How well do first-principles methods describe Br (Cmce)?

Cohesive energy. Calculations give 1.35 eV/atom with diffusion Monte Carlo on cohesion (with LDA's fixed nodes) and 1.48 eV/atom with r²SCAN+rVV10. Measurements give 1.22 eV per atom (solid, 0 K), 1.222 eV per atom (solid), 1.21 eV per atom (solid, heat of atomization at melting point) and 1.16 eV per atom (solid, 0 K).

Bulk modulus. Calculations give 17.95 GPa with rVV10, 14.9 GPa with r²SCAN+rVV10 and 12.92 GPa with r²SCAN+D3(BJ). Experiment gives 14.3 GPa (solid), 12.2 GPa (solid) and 13.3 GPa (solid, pressure derivative assumed 5.2, diamond-anvil XRD).